crystal & space group & method & free-carrier plasma energy without interband screening [eV] & minimum unscreened ħω_p over polarizations [eV] & first (lowest) plasmon energy [eV] & plasmonic figure of merit −ε′/ε″ at 633 nm & solar absorptance of an opaque sample [%] & visible light transmittance of a 10 nm film [%] \\
\hline
CaSc5Pd6 & Cmmm & r²SCAN & 5.66 & 5.32 & 10.72 & 0.93 & 36 & 54 \\